DFT results

Crystal; Symmetry; Method; Average Bader volume of Cs [Å^3]; Average Bader volume of Ge [Å^3]; Average Bader volume of Se [Å^3]
Cs2GeSe3; C2/m; r²SCAN+rVV10; 39.9; 16.1; 41.7